Computed values

* rhombohedral divanadium trioxide, (10-11) facet, 4.0 Å thin film: r2SCAN surface energy 1.67 J/m²
* Pt3Ti2 (Cmcm), (0 0 1) facet, 6.9 Å thin film: vdW-DF-cx (remark: doubtful: it includes the strain energy of another functional's geometry) surface energy 2.06 J/m²
* ordered Sr0.8Ca0.2O (I4/m), (1 1 0) facet, 22.6 Å thin film: r2SCAN-L (remark: doubtful: it includes the strain energy of another functional's geometry) surface energy 1.00 J/m²
* AgMg2Ni (Fm-3m), (1 1 0) facet, 4.5 Å thin film: PET-OMat-S (machine-learned potential) surface energy 0.89 J/m²